DFT results

Q: What does r²SCAN+SOC give for K<sub>2</sub>BeS<sub>2</sub> [#72]?
A: The valence spin splitting is 0.00 meV, the valence spin splitting coefficient α is 0.00 eV Å, the conduction spin splitting is 0.00 meV and the conduction spin splitting coefficient α is 0.00 eV Å.

Task: estimate the r²SCAN+SOC result for BaLaAuS<sub>3</sub> [#62].
Answer: valence spin splitting 0.00 meV, valence spin splitting coefficient α 0.00 eV Å, conduction spin splitting 0.00 meV and conduction spin splitting coefficient α 0.00 eV Å

Task: estimate the r²SCAN+SOC result for C<sub>12</sub>H<sub>17</sub>NS<sub>2</sub> [#4].
Answer: valence spin splitting 0.00 meV and conduction spin splitting 0.00 meV

Task: estimate the r²SCAN+SOC result for C<sub>12</sub>H<sub>16</sub>ClN<sub>3</sub>O<sub>2</sub>S [#2].
Answer: valence spin splitting 0.00 meV, valence spin splitting coefficient α 0.00 eV Å, conduction spin splitting 0.00 meV and conduction spin splitting coefficient α 0.00 eV Å

Q: What does r²SCAN+SOC give for RhTeCl [#12]?
A: The valence spin splitting is 0.00 meV, the valence spin splitting coefficient α is 0.00 eV Å, the conduction spin splitting is 0.00 meV and the conduction spin splitting coefficient α is 0.00 eV Å.

Task: estimate the r²SCAN+SOC result for C<sub>14</sub>H<sub>16</sub>N<sub>6</sub>O<sub>2</sub> [#9].
Answer: valence spin splitting 0.00 meV and conduction spin splitting 0.00 meV

Task: estimate the r²SCAN+SOC result for C<sub>7</sub>H<sub>5</sub>FO<sub>2</sub> [#14].
Answer: valence spin splitting 0.00 meV, valence spin splitting coefficient α 0.00 eV Å, conduction spin splitting 0.00 meV and conduction spin splitting coefficient α 0.00 eV Å

Q: What does r²SCAN+SOC give for K<sub>2</sub>InAlSe<sub>4</sub> [#82]?
A: The valence spin splitting is 7 meV, the valence spin splitting coefficient α is 0.14 eV Å and the conduction spin splitting is 0.00 meV.

Q: What does r²SCAN+SOC give for IrP<sub>3</sub>O<sub>9</sub> [#9]?
A: The valence spin splitting is 11 meV, the valence spin splitting coefficient α is 0.07 eV Å and the conduction spin splitting is 0.00 meV.

Task: estimate the r²SCAN+SOC result for Rb<sub>2</sub>Cd<sub>5</sub>As<sub>4</sub> [#63].
Answer: valence spin splitting 0.00 meV, valence spin splitting coefficient α 0.00 eV Å, conduction spin splitting 0.00 meV and conduction spin splitting coefficient α 0.00 eV Å

Task: estimate the r²SCAN+SOC result for C<sub>8</sub>H<sub>6</sub>ClNO<sub>2</sub> [#19].
Answer: valence spin splitting 0.00 meV and conduction spin splitting 0.00 meV

Q: What does r²SCAN+SOC give for Sr3Hf2TiO9 [P-3m1]?
A: The valence spin splitting is 0.00 meV, the valence spin splitting coefficient α is 0.00 eV Å, the conduction split off energy is 0.090 eV, the conduction spin splitting is 0.00 meV and the conduction spin splitting coefficient α is 0.00 eV Å.

Task: estimate the r²SCAN+SOC result for SrScInBr6 [P-31c].
Answer: valence spin splitting 0.00 meV, valence spin splitting coefficient α 0.00 eV Å, conduction spin splitting 0.00 meV and conduction spin splitting coefficient α 0.00 eV Å

Q: What does r²SCAN+SOC give for C13H21Cl2FN2Pd [P-1]?
A: The valence spin splitting is 0.00 meV, the valence spin splitting coefficient α is 0.00 eV Å, the conduction spin splitting is 0.00 meV and the conduction spin splitting coefficient α is 0.00 eV Å.

Task: estimate the r²SCAN+SOC result for BaAcBS<sub>4</sub> [#11].
Answer: valence spin splitting 0.00 meV, valence spin splitting coefficient α 0.00 eV Å, conduction spin splitting 0.00 meV and conduction spin splitting coefficient α 0.00 eV Å

Q: What does r²SCAN+SOC give for Ba4P2Se [I41/amd]?
A: The valence spin splitting is 0.00 meV, the valence spin splitting coefficient α is 0.00 eV Å, the conduction spin splitting is 0.00 meV and the conduction spin splitting coefficient α is 0.00 eV Å.